DFT (r2SCAN) run on Li7Mg2F11 [P1, No. 1] finished: magnetic moment = 0.00 μB per atom
DFT (r2SCAN) run on NaMnAlAs2 [P-4m2, No. 115] finished: formation energy = -0.57 eV per atom
DFT (r2SCAN) run on LuFe2Si2 [Pbcm, No. 57] finished: density = 8.18 g/cm³, energy above competing phases = 53 meV/atom, cohesive energy = 5.11 eV/atom
hybrid DFT (HSE06) run on ordered Sr0.5Ca0.5S [P4/mmm, No. 123] finished: formation energy = -2.30 eV per atom
r2SCAN+rVV10 run on Mn2Rh3TiTe3 [Imm2, No. 44] finished: density = 8.15 g/cm³, energy above competing phases = 10 meV/atom, cohesive energy = 4.70 eV/atom, states at Fermi level = 0.24 per eV per atom
DFT (r2SCAN) run on AgCuMnTe2 [Cc, No. 9] finished: largest altermagnetic splitting = 0.39 eV, mean altermagnetic splitting = 0.066 eV, lead of the best altermagnetic order over the best other = 19.9 meV per magnetic atom
DFT (r2SCAN) run on KAg3Se2 [C2/m, No. 12] finished: density = 5.96 g/cm³, energy above competing phases = -8 meV/atom, cohesive energy = 2.93 eV/atom
DFT (PBE) run on CrO2H [Pnnm] finished: formation energy = -1.60 eV per atom; vs experiment: Cr2O3(H2O) (phase not stated): formation enthalpy = -360 kcal/mol (298 K)
r2SCAN+U run on NaCaNi2F7 [Imma, No. 74] finished: computed band gap = 4.85 eV
DFT (r2SCAN) run on AlNbMoO7 [R3, No. 146] finished: computed band gap = 3.83 eV
HSEsol run on TlYS2 [R-3m] finished: magnetic moment = 0.00 μB per atom
DFT (r2SCAN) run on FeO2 [R3] finished: largest atomic moment = 3.63 μB, magnetisation = 0.00 T, lead of parallel spins over the best other order = -108 meV per magnetic atom
DFT (r2SCAN) run on Na3Mn2OsO6 [Fddd, No. 70] finished: volume = 11.1 Å³ per atom
hybrid DFT (HSE06) run on In2Po2Te [Cc] finished: computed band gap = 0.66 eV
DFT (PBE) run on La2Mg2Ir3Si3 [P-4m2, No. 115] finished: density = 8.00 g/cm³, energy above competing phases = 261 meV/atom, cohesive energy = 5.27 eV/atom, states at Fermi level = 0.67 per eV per atom
DFT (r2SCAN) run on RbHgCl3 [Pm-3m, No. 221] finished: shear modulus = 12 GPa, Young's modulus = 32 GPa